{"formula": "Si₂H₂Cl₄", "sg": "P2₁/c, monoclinic", "case": "under an applied pressure of 3 GPa", "xc": "r2SCAN+D3(BJ)", "remark": "without LO-TO splitting", "top zone-centre optical mode [cm-1]": 2341}
{"formula": "CuHgGe₂P₃As", "sg": "P1, triclinic", "xc": "DFT-PBEsol", "near-Fermi-level density of states (DOS, window half-width ≈ 0.2 eV) [states/eV per atom]": 0.446}
{"formula": "I₂Br", "sg": "C2, monoclinic", "case": "[100] axis strained uniaxially by +0.5%", "xc": "rev-vdW-DF2", "average volume per atom [Å3/atom]": 39.2}
{"formula": "NbWSe₅", "sg": "P2₁/m, monoclinic", "xc": "PBEsol+DMFT", "calculated band gap Eg [eV]": 0.00}
{"formula": "W₂Mo₂Ni", "sg": "P1, triclinic", "case": "(001) biaxial strain, ε = +1.5%", "xc": "DFT-PBEsol", "remark": "doubtful: it relaxed to a cell whose proportions differ from the given one's by over 8%", "calculated band gap Eg [eV]": 0.00}
{"formula": "V2GaB", "sg": "P63/mmc", "case": "on the lattice of V2GaC", "xc": "MACE-MPA-0 (machine-learned potential)", "polycrystalline shear modulus in the Voigt-Reuss-Hill approximation [GPa]": 80.67, "Young's modulus E in the Hill approximation [GPa]": 213.2, "single-crystal elastic constant C11 [GPa]": 272.5, "single-crystal elastic constant C12 [GPa]": 145.5, "single-crystal elastic constant C13 [GPa]": 172.7, "single-crystal elastic constant C33 [GPa]": 269.7}
{"formula": "C₈H₄As₂", "sg": "P2₁/c, monoclinic", "case": "under an applied pressure of 2 GPa", "xc": "r2SCAN+D3(BJ)", "directionally averaged hole effective mass (harmonic mean) [m_0]": 0.926}
{"formula": "TiAu₂", "sg": "I4/mmm, tetragonal", "case": "(110) biaxial strain, ε = -0.75%", "xc": "AM05", "remark": "doubtful: the smearing may have much effect on the result", "magnetization M [Bohr magnetons per atom]": 0.05}
{"formula": "antimony oxybromide", "sg": "P4/nmm, tetragonal", "case": "(001) biaxial strain, ε = +4.5%", "xc": "r2SCAN+D3(BJ)", "average volume per atom [Å3/atom]": 20.4}
{"formula": "yttrium tantalate", "sg": "P4̄m2, tetragonal", "case": "constrained to the BiTaO₄ lattice", "xc": "DFT-PBEsol", "calculated band gap Eg [eV]": 2.42, "expt.": "unstrained YTaO4 (phase not stated): optical gap = 5.0 eV (luminescence excitation spectrum)"}
{"formula": "Nb₃Au₄", "sg": "I4/mmm, tetragonal", "xc": "BLYP", "near-Fermi-level density of states (DOS, window half-width ≈ 0.2 eV) [states/eV per atom]": 0.756}
{"formula": "RbK₄CuSb₂", "sg": "R3̄m, rhombohedral", "xc": "rSCAN", "calculated direct band gap [eV]": 1.400}
{"formula": "Ir₈Ni", "sg": "I4/mmm, tetragonal", "case": "under an applied pressure of 5 GPa", "xc": "DFT-PBEsol", "average volume per atom [Å3/atom]": 13.6}
{"formula": "BaAu₂Si", "sg": "P6₃/mmc, hexagonal", "case": "constrained to the BaNi₂Si lattice", "xc": "DFT-r2SCAN", "single-crystal elastic constant C33 [GPa]": 187.8, "single-crystal elastic constant C44 [GPa]": 50.79, "Hill-averaged Poisson ratio": 0.378, "aggregate compressional wave velocity VP [km s⁻¹]": 4.453, "polycrystalline shear wave velocity [km s⁻¹]": 1.970, "Debye temperature from elastic constants [K]": 245.0}
{"formula": "TaPt₂", "sg": "Fd3̄m, cubic", "xc": "revTPSS", "calculated band gap Eg [eV]": 0.00}
{"formula": "FeSbTe", "sg": "P2₁/c, monoclinic", "case": "[100] axis strained uniaxially by +2.25%", "xc": "DFT-r2SCAN", "remark": "doubtful", "me* [m_0]": 1.49}